Computed values

BeBr2 (space group Ibam) by HSE06@PBE => theoretical band gap E_g 6.52 eV
Ga8Rh7Cr8Sc6 (space group Fm-3m) by DFT (PBE) => average volume per atom 15.9 Å³ per atom
In5Y3N8 (space group Cmm2), +1.2% biaxial strain in the (001) plane by DFT (LDA) => energy relative to the unstrained structure 3.938 meV/atom, mean biaxial stress (tension positive) 4.367 GPa
ZnCu2Zr3 (space group Fd-3m), at 6 GPa by DFT (PBE) => theoretical band gap E_g 0.00 eV